Simulation summary

rhombohedral zirconium oxide (Zr3O) (R-3c, rhombohedral), [11-20] axis strained by +2.25%, remaining dimensions unchanged / r2SCAN meta-GGA / nearest-neighbor distance averaged over all atoms: 2.276 Å / minimum first-shell distance around O: 2.263 Å / d_max from O to its first coordination shell: 2.301 Å